{"compound": "Fe4Pt3Ni7", "space_group": "P4/mmm", "system": "Co_Fe (site 2 of 2), 25% Co", "method": "PBEsol", "D(E) averaged from about 0.4 eV below to about 0.4 eV above EF [states/eV per atom]": 1.205, "near-EF spin polarization [%]": -46.96, "cell spin magnetic moment [Bohr magnetons]": 15, "maximum local spin moment [Bohr magnetons]": 2.711}
{"compound": "Ru3Sn7", "space_group": "Im-3m", "system": "Zn substituting for Sn (7-fold site), 1 in 28", "method": "r2SCAN+D3(BJ)-ATM", "remark": "doubtful", "energy of substitution [eV]": 1.04}
{"compound": "BaCu6As2", "space_group": "P4/mmm", "system": "P_As, 1 in 8", "method": "HSEsol", "D(E) averaged from about 0.4 eV below to about 0.4 eV above EF [states/eV per atom]": 0.171}
{"compound": "Ti3CN2", "space_group": "Cmcm", "method": "PBEsol", "elastic Debye temperature θD [K]": 975.3}
{"compound": "Ti2Mo2Rh", "space_group": "I4/mmm", "system": "Mn substituting for Mo, 1 in 10", "method": "MACE-MPA-0 (machine-learned potential)", "energy of substitution [eV]": 0.25}
{"compound": "VCr2Mn", "space_group": "I4/mmm", "system": "(100) surface, 4.0 Å film", "method": "PBEsol", "E_vac − EF [eV]": 4.70}
{"compound": "CdZn5S4Se2", "space_group": "Pm", "system": "Bi_Se (site 1 of 2), 1 in 4", "method": "r²SCAN", "calculated widest gap in the density of states around EF [eV]": 0.605, "calculated E_gap (HOMO-LUMO) [eV]": 0.000}
{"compound": "(100) Pt2CuGa surface", "space_group": "I4/mmm", "system": "6.0 Å film", "method": "PBEsol", "E_vac − EF [eV]": 5.02}
{"compound": "Sn2GeSi3N8", "space_group": "R3m", "system": "neutral Si vacancy, 28-atom cell", "method": "r2SCAN+rVV10", "cell spin magnetic moment [Bohr magnetons]": 4, "maximum local spin moment [Bohr magnetons]": 0.605}
{"compound": "AgP2VS6", "system": "two-dimensional crystal", "method": "r²SCAN", "remark": "not the ground state; doubtful: the run may have ended in a false, metastable or unconverged electronic or spin state", "calculated widest gap in the density of states around EF [eV]": 0.542, "calculated E_gap (HOMO-LUMO) [eV]": 0.235}
{"compound": "TiMo3Si2C6", "space_group": "P3m1", "system": "vanadium on the Ti site, 1 in 4", "method": "PET-OMat-S (machine-learned potential)", "energy of substitution [eV]": 0.43}
{"compound": "(100) Rb3AuSn4 surface", "space_group": "Pmmn", "system": "10.6 Å film", "method": "HSE06", "conduction band minimum below the vacuum level [eV]": 2.75}
{"compound": "Mg4In2N", "space_group": "I41/amd", "method": "TPSS", "D(E) averaged from about 0.4 eV below to about 0.4 eV above EF [states/eV per atom]": 0.176}
{"compound": "Mo2AsP2", "space_group": "Cm", "method": "r²SCAN", "formation energy from the elements [eV atom⁻¹]": -0.46}
{"compound": "(10-10) MgZn2-type BaMg2 surface", "system": "5.7 Å film", "method": "PBEsol", "specific surface energy [J m⁻²]": 0.52}
{"compound": "BiIn3S6", "space_group": "P21/m", "method": "PBEsol", "lowest ω_opt(Γ) (< 0 if imaginary) [cm-1]": 20.40}